{"compound": "Sc6PdSi2", "space_group": "P31m, No. 157", "method": "PBEsol", "remark": "doubtful: the cell's symmetry or starting geometry may have kept it from a lower structure", "DOS near EF (about ±0.4 eV) [states/eV per atom]": 1.313}
{"compound": "MoIr2Al", "space_group": "P4/mmm, No. 123", "system": "(110) slab, t_film = 8.0 Å", "method": "HISS", "DOS near EF (about ±0.2 eV) [states/eV per atom]": 0.437}
{"compound": "Rb2WF4Cl2", "space_group": "C2/m", "system": "Se substituting for Cl, 1 in 8", "method": "r2SCAN", "DOS near EF (about ±0.4 eV) [states/eV per atom]": 0.672}
{"compound": "InGa2Al2Sb5", "space_group": "Cm, No. 8", "system": "(010) slab, t_film = 4.4 Å", "method": "PBEsol", "surface energy [J m⁻²]": 0.47}